{"compound": "free-standing (-111) slab of monoclinic (P21/c) ZrO2 with 6 cation layers", "system": "bare, 1 Hf substituting Zr per 44 Å² of cell area, dopants placed mid-slab", "method": "r²SCAN+rVV10", "remark": "not checked against measurements", "mean effective coordination number (ECoN) of Hf": 6.8, "avg. bond length (Hf) [angstrom]": 2.130, "avg. Hf partial charge (Bader) [e]": 2.65, "average change in host bond vectors far from the dopant sites [angstrom]": 0.00}